Calculated properties

r²SCAN predicts that Ge hopping along the Rh/TiN coincidence interface (Rh(111) ∥ TiN(111), Ti-terminated) (16:13 lattice match, 13.9° rotation, strains of -0.4% and -0.4% in TiN) (remark: this method missed its lab check; an idealized interface; metastable, as the host can rebuild around the defect) has a relative energy of the substitutional Ge–vacancy pair on Rh sites, referenced to the most stable Ge state there of 1.27 eV.